Boltzmann equation in r²SCAN+U predicts that spinel zinc manganite has a share of the lattice thermal conductivity that is tunnelling between modes at 300 K by the Boltzmann equation in r2SCAN+U of 2.61 % and a mean width of the phonons, as a share of their frequency, in r2SCAN+U at 300 K of 1.4 %.
DFT (r2SCAN) gives Mg4Zr3 [R-3m] a shear modulus of 26 GPa and a Young's modulus of 68 GPa.
DFT (r2SCAN) predicts that SrMnSbF [P4/nmm] has a bulk modulus of 50 GPa.
DFT (r2SCAN) gives the (021) surface of Th3Mn [Cmcm] a surface energy of 1.2 J/m².
DFT (r2SCAN) predicts that Ni19Ge12 [C2] has a shear modulus of 62 GPa and a Young's modulus of 166 GPa.
DFT (r2SCAN) gives TiNi6Si [P4/mmm] a volume of 11 Å³ per atom.
DFT (r2SCAN) predicts that Ti2O(PO4)2 [C2/m] has a formation energy of -2.8 eV per atom.
Boltzmann equation in r²SCAN+U predicts that Hg2W3O8 [P6_3mc] has a share of the lattice thermal conductivity that is tunnelling between modes in r2SCAN+U at 300 K of 14.57 %, a ratio of the best direction's lattice thermal conductivity to the worst's at 300 K by the Boltzmann equation in r2SCAN+U of 1.29, a lattice thermal conductivity in its worst direction at 300 K by the Boltzmann equation in r2SCAN+U of 1.77 W/(m K), a mean width of the phonons, as a share of their frequency, in r2SCAN+U at 300 K of 2.3 % and a mean lattice thermal conductivity at 300 K by the Boltzmann equation in r2SCAN+U of 2.11 W/(m K).
DFT (r2SCAN) gives Eu2RhH6 [Fm-3m] a bulk modulus of 54 GPa.
r²SCAN+rVV10 predicts that the (103) magnesium indium telluride surface [I-4] has a surface energy of 0.5 J/m².
r²SCAN, for the best-conducting or the mean polarisation gives ordered VW0.5Mo0.5 [Fm-3m] (remark: above a zero of ε1 at 1.95 eV that is too damped to count) an energy of the lowest plasmon for the best-conducting or the mean polarisation of 11.35 eV.
DFT (r2SCAN) gives LaY2OsSi2 [Pnma] a net magnetic moment of 0.0 μB per atom.